DFT results

- ZnInGaO4 [R3m, No. 160], Zr on the In site, under the most favourable growth conditions for the dopant, Δμ_Zr = -5.1 eV and Δμ_In = -0.02 eV relative to the elemental phases: r2SCAN with HSE06 band edges (remark: not checked against measurements) formation energy at the VBM for charge state +1 -2.27 eV, energy of defect formation with the Fermi level at the gap centre -0.76 eV
- zircon-type HfSiO4, P interstitial, under the most favourable growth conditions for the dopant, Δμ_P = 0 eV relative to the elemental phase: r2SCAN with HSE06 band edges (remark: a lower state may be missing; not checked against measurements) formation energy at the VBM for charge state -4 29.13 eV
- GaAl7N8 [Cm], interstitial O, an ordered alloy, in the growth that favours it most, with chemical potentials relative to the elements of -4.03 eV for O: r2SCAN with HSE06 band edges (remark: a lower state may be missing; not checked against measurements) formation energy at the VBM for charge state +2 4.67 eV, formation energy at the VBM for charge state +1 4.22 eV, formation energy at the VBM for charge state 0 5.35 eV, formation energy at the VBM for charge state -1 9.26 eV, formation energy at the VBM for charge state -2 11.80 eV, energy of defect formation with the Fermi level at the gap centre 5.35 eV
- InAl7N8 [Cm], H on N's site, an ordered alloy, on the 4b site with 3 Al + 1 In neighbours at a mean 1.92 Å, with chemical potentials relative to the elements of -0.71 eV for H and -0.2 eV for N: r2SCAN with HSE06 band edges (remark: not checked against measurements) formation energy at the VBM for charge state +2 -0.18 eV, formation energy at the VBM for charge state +1 2.35 eV, formation energy at the VBM for charge state 0 4.85 eV, formation energy at the VBM for charge state -1 9.48 eV, formation energy at the VBM for charge state -2 14.57 eV, energy of defect formation with the Fermi level at the gap centre 4.35 eV